First-principles data

ordered MoS₁.₅Te₀.₅ (P3m1), neutral Mo-on-S antisite defect (MoS) (site 1 of 6), periodic cell with 36 atoms by rev-vdW-DF2 -> average displacement of first-nearest-neighbor atoms away from the defect site -0.058 Å, displacement d_max of the most displaced host atom 0.105 Å
CsSeO₄ (I4₁/amd), neutral missing Se atom (VSe), periodic cell with 24 atoms by GGA-PBEsol -> average displacement of first-nearest-neighbor atoms away from the defect site -0.753 Å, displacement d_max of the most displaced host atom 1.028 Å
TiMoS₂Se₂ (P6̄m2), neutral S-on-Se antisite defect (SSe), periodic cell with 24 atoms by r2SCAN+D3(BJ) -> average displacement of first-nearest-neighbor atoms away from the defect site -0.026 Å, displacement d_max of the most displaced host atom 0.030 Å
WGeSi (Amm2), neutral Ge vacancy (next to 2 Ge, 3 Si and 5 W), 24-atom cell by GGA-PBEsol -> average displacement of first-nearest-neighbor atoms away from the defect site -0.057 Å, displacement d_max of the most displaced host atom 0.207 Å